DFT results

Calculations on MgAuAs (Cmcm) with hybrid DFT (HSE06) yield a calculated VBM–CBM gap of 0.40 eV.
With hybrid DFT (HSE06), we obtain for TlPb2S2Br (C2/m) a calculated VBM–CBM gap of 1.76 eV.
With GW (G0W0 from r²SCAN), we obtain for Cs2LaAcO4 (P-3m1) a calculated VBM–CBM gap of 4.70 eV.
With DFT (r2SCAN), we obtain for BaNi9P5 (P6_3/mmc) a calculated VBM–CBM gap of 0.00 eV.